Calculated properties

HSE06 with PBE spin-orbit shift and PBE potential alignment run on AlGaAs2 on GaAs at −0.4% strain, anion first (remark: positive if it keeps its carrier in the second material) finished: valence band offset = 0.260 eV, conduction band offset = 0.212 eV
VASP (LAK) run on MgCd3S3Te on GaIn3As4 at −1.15% strain, cation first (remark: positive if it keeps its carrier in the second material) finished: valence band offset = 1.40 eV, conduction band offset = -0.300 eV